Calculated properties

SrFeTe₂O₆ (space group No. 15) was studied in r2SCAN+U, where its me* (10° from [101̄]) equals 2.7 m0, its me* (3° from [101]) equals 5.8 m0 and its electron effective mass along [010] equals 7.9 m0.

GaZn₂Au₄Mg (space group No. 166) was studied in DFT (r2SCAN), where its width of the photon-energy range with hyperbolic dispersion equals 0.00 eV and its ⟨ε2^inter⟩ (800–2500 nm) equals 38.